DFT results

ordered Cs₀.₅K₀.₅Cu₂Si (space group P6₃/mmc)
functional: r²SCAN+rVV10
net magnetization: 0.00 μB/atom

DyRhSn (space group P6̄2m)
functional: DFT (r2SCAN)
remark: 4f moments left out
net magnetization: 0.00 μB/atom

Ba₃La₄O₉ (space group R3)
functional: DFT (r2SCAN)
net magnetization: 0.00 μB/atom

TlBO3 (space group Cmcm)
functional: r²SCAN+rVV10
net magnetization: 0.00 μB/atom

ZrCd3 (space group Pm-3m)
functional: DFT (PBE)
net magnetization: 0.00 μB/atom

Si₄Te₂Zr₃ (space group I4/mmm)
functional: DFT (r2SCAN)
net magnetization: 0.00 μB/atom

Cl₁₆Cu₄Ga₃Tl (space group Cc)
functional: DFT (r2SCAN)
net magnetization: 0.00 μB/atom

S₃ScY (space group Pnma)
functional: r²SCAN+rVV10
net magnetization: 0.00 μB/atom

N₂NbY (space group Cm)
functional: DFT (PBE)
net magnetization: 0.00 μB/atom

Ge₄Mg₂O₁₈TeZn₅ (space group P3)
functional: DFT (PBEsol)
net magnetization: 0.00 μB/atom

ordered CsI₀.₂₅Cl₀.₇₅ (space group Im3̄m)
functional: r²SCAN+rVV10
net magnetization: 0.00 μB/atom

CaCl₆MgRb₂ (space group I4/m)
functional: r²SCAN+rVV10
net magnetization: 0.00 μB/atom

TbFe2Si2 (space group I4/mmm)
functional: DFT (PBEsol)
remark: 4f moments left out
net magnetization: 0.00 μB/atom

rhombohedral antimony triiodide (space group R3̄)
functional: r²SCAN+D4
net magnetization: 0.00 μB/atom

Ba₂Sb (space group I4/mmm)
functional: r²SCAN+rVV10
net magnetization: 0.00 μB/atom

smithsonite (ZnCO3) (space group R-3c)
functional: DFT (r2SCAN)
net magnetization: 0.00 μB/atom

Th3N3Te2 (space group I4/mmm)
functional: r²SCAN+rVV10
net magnetization: 0.00 μB/atom

Ce8B4C5N3 (space group Cm)
functional: r²SCAN+rVV10
net magnetization: 0.00 μB/atom

CuAlS₂ (copper aluminum sulfide) (space group Cmmm)
functional: HSE06+D3
net magnetization: 0.00 μB/atom

UAu4Zn2 (space group I4/mmm)
functional: DFT (r2SCAN)
net magnetization: 0.00 μB/atom

BPS₂Se₂ (space group C2)
functional: r²SCAN+rVV10
net magnetization: 0.00 μB/atom

InRh₂Sn₂ (space group P3̄m1)
functional: DFT (r2SCAN)
net magnetization: 0.00 μB/atom

Tl₂O (thallous oxide) (space group R3̄m)
functional: HSE06+D3
net magnetization: 0.00 μB/atom

BLiO₄Si (space group Pc)
functional: DFT (r2SCAN)
net magnetization: 0.00 μB/atom

Nb2Se (space group P4/nmm)
functional: optB86b-vdW
net magnetization: 0.00 μB/atom

BrEu₂N (space group R3̄m)
functional: DFT (r2SCAN)
remark: the magnetic order is undecided
net magnetization: 3.50 μB/atom

As₂LaNi₂ (space group I4/mmm)
functional: DFT (r2SCAN)
net magnetization: 0.00 μB/atom

BaI₂ (barium iodide) (space group Fm3̄m)
functional: DFT (r2SCAN)
net magnetization: 0.00 μB/atom

Gd2O2(OH)Cl (space group Pm)
functional: DFT (r2SCAN)
net magnetization: 0.00 μB/atom

Ge₂LaRh (space group Cmcm)
functional: DFT (r2SCAN)
net magnetization: 0.00 μB/atom

BiSb (space group R3m)
functional: r²SCAN+rVV10
net magnetization: 0.00 μB/atom

Y3PdAg2In3 (space group P-6)
functional: DFT (r2SCAN)
net magnetization: 0.00 μB/atom